Computed values

Calculations on 3R-InCuO2 with r2SCAN meta-GGA yield a calculated smallest direct gap of 1.182 eV.
With HSE06@PBE, we obtain for Ge3N4 (Fd-3m, #227) (on the lattice of Si3N4) a calculated smallest direct gap of 4.189 eV.
With HSE06@PBE, we obtain for ilmenite SnCdO3 (R-3, #148) (+0.8% uniaxial strain along [0001]) a calculated smallest direct gap of 2.736 eV. Experimentally, unstrained SnCdO3 (ilmenite, R-3) has a band gap of 3.07 eV.
With HSE06@PBE, we obtain for GaS (P6_3mc, #186) (on the lattice of GaSe) a calculated smallest direct gap of 1.595 eV. Measurements on unstrained GaS (hexagonal layered, P63/mmc) find a smallest direct gap of 3.1 eV.
With HSE06@PBE, we obtain for AlInO3 (Cm, #8) a calculated smallest direct gap of 3.732 eV.
With DFT (PBEsol), we obtain for chalcopyrite BeSiAs2 (I-42d, #122) a calculated smallest direct gap of 0.897 eV.
Calculations on SnSiO4 (Pmma) with PBE0@PBE yield a calculated smallest direct gap of 5.008 eV.
With HSE06@PBE, we obtain for SnSeO4 (Pnma, #62) (on the lattice of SnSO4) a calculated smallest direct gap of 4.191 eV.